DFT results

Ba3PdPt2Mn3Ga3 (Cm) was studied in SevenNet-l3i5 (machine-learned potential), where its highest zone-centre vibration of the computed cell equals 229.4 cm⁻¹ and its energy of mixing from BaPdMnGa and BaPtMnGa in the R3m structure equals -2.077 meV/atom. Within PBEsol, CaPb3Ge2O8 (C2) is found to have a highest zone-centre vibration of the computed cell of 747.5 cm⁻¹.